First-principles data

Compound, Space group, Method, Electric field gradient (EFG) V_zz at platinum nuclei [×10²¹ V/m²], Platinum electric field gradient (EFG) asymmetry parameter
lanthanum magnesium platinum silicide LaMgPt2Si2, "P-3m1, #164", r²SCAN, 19.6, 0.00